A neutral Se_i center in kesterite copper zinc germanium selenide (vs. pure elements, 32 atoms/cell) was studied in MACE-MPA-0 (machine-learned potential), where its E_form equals 1.73 eV.